r²SCAN+rVV10 gives ordered Ga₀.₅Al₀.₅Te (space group #187) a mean electron mass of 0.41 m_e.
r²SCAN+rVV10 predicts that Cs₃Sb (space group #194) has a mean electron mass of 0.23 m_e.
r²SCAN predicts that Ca2ZnMoO6 (space group R3) has a mean electron mass of 5.40 m_e.
r²SCAN+rVV10 gives C7H6Cl2N2O (space group P21/c) a mean electron mass of 4.10 m_e.
r²SCAN+rVV10 predicts that C₉H₇BrCl₃N₃ (space group #4) has a mean electron mass of 2.60 m_e.
r²SCAN+rVV10 predicts that Hg₃BrF (space group #44) has a mean electron mass of 0.20 m_e.
r²SCAN+rVV10 gives Cs₂Pm₂ZrSe₆ (space group #12) a mean electron mass of 0.70 m_e.
r²SCAN+U gives GdCrO₄ (space group #98) a mean electron mass of 3.80 m_e.